Calculated properties

MS-B86bl run on BaSr2Al2SnO9 (space group P-3m1) finished: DOS within ~0.4 eV of EF = 0.650 states/eV per atom, alloy formation enthalpy from the P-3m1 parent compounds Sr3Al2SnO9 and Ba3Al2SnO9 = 6.583 meV per atom
hybrid DFT (HSE06) run on Ir3Pt (space group I4/mmm), neutral C interstitial, 32-atom cell finished: DOS within ~0.4 eV of EF = 0.793 states/eV per atom
DFT-PBEsol run on monoclinic MgTi5N6 (space group C2/m), bismuth substituting for titanium (site 1 of 3), 1 of 15 replaced finished: DOS within ~0.4 eV of EF = 0.312 states/eV per atom
rev-vdW-DF2 run on monoclinic NbRh (space group P2/m), copper substituting for rhodium (site 2 of 2), 1 of 12 replaced finished: DOS within ~0.4 eV of EF = 0.914 states/eV per atom
DFT (r2SCAN) run on B2 VRu (space group Pm-3m), Sb substituting for Ru, 1 in 16 finished: DOS within ~0.4 eV of EF = 1.314 states/eV per atom
DFT (LDA) run on Fe3Ni20B6 (space group Fm-3m), neutral O interstitial, 29-atom cell finished: DOS within ~0.4 eV of EF = 0.848 states/eV per atom, degree of spin polarisation around EF = -12.69 %, total spin moment ms of the cell = 10.87 μ_B, maximum local spin moment = 2.757 μ_B
hybrid DFT (HSE06) run on tetragonal Pd5AuIn2 (space group I4/mmm), neutral palladium vacancy (next to 4 In and 8 Pd), 32 atoms per supercell (remark: doubtful) finished: DOS within ~0.4 eV of EF = 0.238 states/eV per atom
DFT (r2SCAN) run on Au7CuSn8 (space group P-3m1), neutral Au-on-Sn antisite (site 3 of 4), 48-atom cell finished: DOS within ~0.4 eV of EF = 0.326 states/eV per atom
hybrid DFT (HSE06) run on tetragonal RhPt3 (space group I4/mmm) finished: DOS within ~0.4 eV of EF = 1.244 states/eV per atom
DFT-PBEsol run on monoclinic PtNi2 (space group C2/m), copper substituting for nickel (next to 8 Ni and 4 Pt), 1 of 24 replaced finished: DOS within ~0.4 eV of EF = 1.486 states/eV per atom, degree of spin polarisation around EF = -44.62 %, total spin moment ms of the cell = 19.1 μ_B, maximum local spin moment = 0.705 μ_B
r2SCAN+D3(BJ)-ATM+SOC run on triclinic WSe6ICl6 (space group P-1), phosphorus substituting for selenium (site 3 of 3), 1 of 12 replaced finished: DOS within ~0.4 eV of EF = 0.427 states/eV per atom
r2SCAN+SOC run on A15 niobium-germanium (space group Pm-3n), zinc substituting for niobium, 1 of 24 replaced finished: DOS within ~0.4 eV of EF = 0.839 states/eV per atom
HISS run on tetragonal TiTaMo2 (space group P4mm), neutral titanium antisite on the molybdenum site (8-fold site), 32 atoms per supercell finished: DOS within ~0.4 eV of EF = 0.837 states/eV per atom
DFT-PBEsol run on monoclinic Zr3GeSi (space group C2/m), neutral zirconium vacancy (next to 4 Ge and 2 Si), 30 atoms per supercell finished: DOS within ~0.4 eV of EF = 0.707 states/eV per atom
mBEEF run on trigonal Ti2Ge (space group P31m) finished: DOS within ~0.4 eV of EF = 0.685 states/eV per atom
HSEsol run on Pd3Al (space group P4/mbm), neutral Pd vacancy (13-fold site), 32-atom cell finished: DOS within ~0.4 eV of EF = 0.315 states/eV per atom
DFT-PBEsol run on B11 TiAg, iron substituting for silver, 1 of 16 replaced finished: DOS within ~0.4 eV of EF = 0.633 states/eV per atom, degree of spin polarisation around EF = -4.18 %, total spin moment ms of the cell = 1.193 μ_B, maximum local spin moment = 1.157 μ_B
DFT (r2SCAN) run on trigonal Ge2BiInTe5 (space group P3m1), lead substituting for indium, 1 of 4 replaced finished: DOS within ~0.4 eV of EF = 0.231 states/eV per atom
HISS run on tetragonal Yb2SnGe2 (space group P4/mbm), neutral tin vacancy, 30 atoms per supercell (remark: doubtful) finished: DOS within ~0.4 eV of EF = 0.330 states/eV per atom
r2SCAN+rVV10 run on Sr2RuCo3Ge4 (space group C222) finished: DOS within ~0.4 eV of EF = 0.547 states/eV per atom
DFT-PBEsol run on orthorhombic PdCu5 (space group Cmmm), cadmium substituting for copper (site 1 of 3), 1 of 30 replaced finished: DOS within ~0.4 eV of EF = 0.308 states/eV per atom
hybrid DFT (HSE06) run on orthorhombic RuFeIr4 (space group Pmmm), neutral ruthenium vacancy, 36 atoms per supercell finished: DOS within ~0.4 eV of EF = 0.711 states/eV per atom, degree of spin polarisation around EF = -8.47 %, total spin moment ms of the cell = 18.29 μ_B, maximum local spin moment = 3.498 μ_B
r2SCAN+rVV10 run on diamond cubic tin, substitutional lithium, 1 of 32 replaced finished: DOS within ~0.4 eV of EF = 0.266 states/eV per atom
SOGGA run on trigonal Co3Ag2 (space group P3m1) finished: DOS within ~0.4 eV of EF = 0.939 states/eV per atom, degree of spin polarisation around EF = -63.17 %, maximum local spin moment = 1.842 μ_B